Mg2La3Au3Sn [Amm2], (010) surface, 19.6 Å film / r²SCAN / nearest-neighbor distance averaged over all atoms 2.960 Å / film thickness t from the outermost nuclear positions 18.10 Å / shortest interatomic distance 2.787 Å
Ti3V2CN4 [I4mm], neutral Ti vacancy (site 3 of 3), 50-atom cell, from the pure elements / r2SCAN+D3(BJ)-ATM / formation energy 4.07 eV
A15 Nb3Pt [Pm-3n] / optB88-vdW / density of electronic states g(E) within roughly 0.4 eV on either side of the Fermi level 1.131 states/eV per atom
silver aluminate [#194], point defect P_O, on 1 of 16 sublattice sites / SevenNet-0 (machine-learned potential) / substitutional energy 4.58 eV
Ag2BaY(1 1 0) surface [#123], 10.6 Å thick film / r²SCAN / E_surf 0.67 J/m²
Li5CuSb2S8 [P1] / PET-OMAD-S (machine-learned potential) / average volume per atom 21.0 Å^3/atom
Zr2TiMoC4 [C2/m], neutral C vacancy (next to 1 Mo, 2 Ti and 3 Zr), 32-atom cell, from the pure elements / r²SCAN / formation energy 0.49 eV
In3Sn [#123], point defect Ge_Sn, on 1 of 8 sublattice sites / HSE / density of electronic states g(E) within roughly 0.4 eV on either side of the Fermi level 0.435 states/eV per atom
BF6InSr [#1], ultrathin sheet, 2-layer stack / rVV10 (remark: doubtful) / direction-averaged hole mass mh (harmonic mean) 1.943 m_e
ZrCuGeAs [P4/nmm], (100) surface, 7.4 Å film / GGA-PBEsol / computed band gap 0.00 eV
Cu4Pt(0 0 1) surface [#87], 3.7 Å thick film / r²SCAN / E_surf 1.79 J/m²
double perovskite SFMO(1 0 0) surface [#87], 11.0 Å thick film / r²SCAN (remark: doubtful) / work function φ 4.01 eV
α-O4Sr2V, point defect Ni_V, on 1 of 5 sublattice sites / r²SCAN / lattice parameter a 3.818 Å / cell length c 12.60 Å / average of the 6 shortest interatomic distances from the doping site 2.031 Å / change in average atomic volume 0.414 %
O6Pb3Sn [#148], point defect In_Pb (site 1 of 2), doped with 8.33% indium / r²SCAN (remark: doubtful) / total spin moment ms of the cell 0.986 μB
GaIr2SiSr2 [#99] / r²SCAN / density of electronic states g(E) within roughly 0.4 eV on either side of the Fermi level 0.451 states/eV per atom
SbSe2Tl [#1], point defect Sb_Tl^{×} (site 1 of 2), 32-atom host supercell, chemical potentials taken from the elemental phases / HSE (remark: doubtful: it includes the strain energy of another functional's geometry) / formation energy 1.84 eV